Computed values

Formula, Space group, System, Method, Remark, Result
alpha-quartz silica, -, "phosphorus-for-silicon substitution complexed with the silicon vacancy (P_{Si}–V_{Si}), μ_tot(q = -1) = 0 μB, μ_tot(q = -2) = 1 μB", DFT-HSE06, one charge is never the lowest (negative U), ΔQ in the one-dimensional configuration coordinate diagram (-1/-2) 8.17 amu^½ Å; maximum atomic displacement between charge states -1 and -2 0.90 Å
"fluorinated rutile GeO2(110), with 5.6 terminal F and 5.6 bridging F per nm²", -, "etch step *GeF + HCl(g) → *GeF-Cl + H (on 1 O) (HCl splitting its H-Cl bond), 1.07 nm² cell", HSE06-D3(BJ)//r²SCAN+rVV10, other bonds change too; sensitive to the slab's thickness, calculated transition-state bandgap of the thin slab with surface states 3.87 eV
"bare Ge(100), with buckled dimers (p(2×2))", -, "surface Ge atom (bonded to 3 Ge, and to Br of the adsorbate; 0.5 Å below the adsorbate-free surface's top heavy atom; one of 2 alike) beside reacted Br2 (split into 2 × Br (on Ge)), coverage 0.78 per nm²", PBEsol ΔSCF on r²SCAN+rVV10 geometries, "its lab check passed, but had no case like this; a 3p hole stands in for the 3d one; other products may be lower", "Ge 3d5/2 binding energy (referenced to the vacuum level of the adsorbate-free surface, calibrated to one measured line) 34.18 eV; ΔEB(Ge 3d5/2) relative to the substrate line 0.35 eV"
cyclic adsorbate cyclo[C(CHCH3)CHCHCHCH] on a Rh(100) slab, -, -, detailed balance with unit sticking on optB88-vdW//rev-vdW-DF2, the same calculation in rev-vdW-DF2 missed its lab check on binding energies, common logarithm of the desorption rate coefficient k_des in s⁻¹ at 200 °C -22.3; common logarithm of the desorption rate coefficient k_des in s⁻¹ at 300 °C -15.1; common logarithm of the desorption rate coefficient k_des in s⁻¹ at 400 °C -10.1
"a 4-atom In cluster on 4H-SiC(0001), with one H on each top Si atom", -, unreacted with the surface, HSE06+D3(BJ)//r²SCAN+rVV10, "the same calculation in r2SCAN+rVV10 missed its lab check; a larger cell may hold a lower, longer shape", flat-lying to heaped or upright conversion energy 0.72 eV
hydrogen interstitial (H_i) in amorphous In-Ti oxide with In:Ti = 5:1, -, S6 (155-atom structural model), DFT-r2SCAN, a learned potential made the glass; not checked against measurements, "mean energy over all O sites relative to the most stable form found, charge +1 0.87 eV; spread (standard deviation) of the site energies over all O sites, charge state +1 0.36 eV"
γ-InSe (R3m) with 6.25 at.% of the Se sublattice occupied by As (1.1×10^21 cm^-3), -, "no SOC, bulk layered, periodic neutral dopants at the undoped r2SCAN+rVV10 lattice constants, 3m site beside 3 In, lower half of the layer in z", HSE06 on r²SCAN+rVV10 geometries, "not checked against measurements; another form is close in energy, and other methods may prefer it", Fermi level position below the valence band maximum of the undoped host at the same hole concentration with a jellium background 0.509 eV
β-phase Si3N4 (0001) surface with areal densities of 6.0 NH2/nm² and 6.0 NH/nm², -, "band of the twist of BH2 bonded to B and N (one mode per cell) at the reacting site after the step N-H* + B2H6 → N-B2H5* + H2, 1.5 nm² supercell", DFT-PBEsol, "not checked against measurements; the product may have lower forms; rough, from few k-points", IR intensity per cell summed over both in-plane directions 38 km/mol
gaseous SeMe(tBu), -, name: (tert-butyl)(methyl)selenium, CCSD(T)//ωB97X-D3(BJ), not checked against measurements; the ion is at best metastable, adiabatic EA with the anion optimized to a complex of weakly interacting fragments -0.53 eV; vertical detachment energy of the anion (weakly bound fragments) 1.99 eV
hydroxyl-covered β-Ga2O3(010) slab with 5.8 terminal and 5.8 bridging OH per nm² of surface, -, "Zr atom (in C9H17N2Zr; bonded to 2 N and 5 C, and to 3 O of the surface) of the adsorbed product of the step O-H* + ZrCp(NMe2)3 → O-Zr(C5H5)(NMe2)2* + HNMe2, surface coverage 0.73 nm⁻²", r²SCAN on r²SCAN+rVV10 geometries, the product may have lower forms, Bader effective charge of zirconium in the ground state 2.42 e; Bader charge of Zr with the core hole (hole charge included) 2.32 e; adsorbate's uptake of Bader electrons in response to core ionisation (overstates the charge transfer) 0.31
a regular Si-Si bond with added Cl near the interface of Si4O5N2 on Si(001), -, 1.0 Å into the Si from interface 1, DFT-HSE06, one site in one model; the passivant doesn't stay bonded at the defect, net magnetic moment (spin only) in charge state -1 0.00 Bohr magnetons; intrinsic atomic orbital (IAO) partial charge of Cl in charge state -1 -0.54 e
GaP (F-43m) with O on 1.56% of the P sites (3.9×10²⁰ cm⁻³), -, "periodic array of neutral dopants, at the undoped r2SCAN lattice, no spin-orbit coupling", DFT-r2SCAN, not checked against measurements, "conduction-band velocity normalised to the undoped value, after correction for supercell folding, at the energy to which one electron per dopant would fill the band 0.95; unfolded conduction-band spectral weight at the Fermi level expected for one electron per dopant 95 %; site-projected CB weight on O (at the filling level for 1 electron/dopant) 0.3 %; wavefunction weight of the undoped conduction band on the replaced atom, at the nominal Fermi level for one electron per impurity atom 0.6 %"
fluorinated (110)-oriented rutile SnO2 with a surface fluorine concentration of 9.3 atoms nm⁻², -, "reaction Sn* + 4 F* + 2 HI(g) → Sn vacancy + SnF2I2(g) + 2 HF(g) at a top Sn atom (originally bonded to 5 O and 1 F), surface unit cell of 1.29 nm²", r²SCAN+rVV10, this method missed its lab check on which materials etch; sensitive to the slab's thickness, "overall reaction energy, normalised to the number of atoms removed 4.57 eV"
an extra Na atom in amorphous Ni50Ta50, -, "relaxed from the largest voids, mean over sites", DFT-r2SCAN, a learned potential made the glass, "Bader charge of Na at the saddle point of the lowest-barrier hop 0.70 e; volume of the Bader basin of Na at the easiest hop's saddle 6.6 Å^3; μ(Na) at the saddle point, lowest-barrier hop 0 Bohr magnetons; shortest interatomic distance to Na at the saddle point of the minimum-barrier jump 2.41 Å"
α-Al2O3, R-3c, "Zn on Al's site next to interstitial H, charge +1, spin 1/2, about C1 symmetry, nucleus: O with 4 Al at 1.88 to 2.04 Å, 2.45 Å from the atom with the most spin", DFT-HSE06, -, a_iso(¹⁷O) -22.8 MHz; ¹⁷O dipolar hyperfine coupling T (A∥ = a_iso + 2T) -28.6 MHz; CQ(¹⁷O) -1.23 MHz; EFG asymmetry parameter η 0.87; spin density integrated over the atom's Voronoi cell 0.165 electrons; Ns↑ − Ns↓ in the atom's PAW sphere 0.004 electrons
p(2×2)-O on Ir(111) at a quarter monolayer in fcc hollows, -, "band of the symmetric Ir-O stretch of OH bonded to two Ir (one mode per cell) at the reacting site after the step RuCp2 → C10H9Ru* + H* (RuCp2 dissociates at a C-H bond of a ring), 1.0 nm² supercell", DFT-PBEsol, the product may have lower forms, average length of the bonds undergoing the stretching vibration 2.124 Å